Computed values

We ran PBEsol on HSE06 geometries on a Mn_{Al} center in wurtzite AlN (charge +2, spin 1, about C3v symmetry, nucleus: Al with 4 N at 1.87 to 1.97 Å, 3.12 Å from the atom with the most spin, mean of 3 alike) and found that its ²⁷Al quadrupolar coupling constant is 8.01 MHz and its atomic spin population (Voronoi partitioning) is 0.008 electrons.